DFT results

[r2SCAN] Mg5Au6Ga [Immm], (001) slab, 13.9 Å thin film: electronic density of states near the Fermi level (within about 0.2 eV) = 0.282 states/eV per atom
[PBEsol] Fe2Pt3 [Fdd2], (100) surface, 9.2 Å film: net spin moment = 1.43 Bohr magnetons per atom